Formula & Symmetry & Case & Functional & Result \\
\hline
MnNaF3 & P1 & - & r2SCAN meta-GGA & largest atomic moment 4.23 μB; magnetisation 0.67 T; lead of parallel spins over the best other order -9.3 meV per magnetic atom \\
Bi3O2S3 & I4/mmm & - & r2SCAN+rVV10 & formation energy -0.84 eV/atom \\
infinite-layer CuSrO2 & P4/mmm & u: 12.0, double counting: following, kelvin: 600 & PBEsol+DMFT at 600 K with U = 12 eV, paramagnetic & paramagnet's largest lasting local moment along one axis by DMFT 0.8 μB; largest instantaneous local moment along one axis by DMFT 0.94 μB \\
CrAg2O4 & Fd-3m & - & r2SCAN meta-GGA & magnetic moment 0.00 μB/atom \\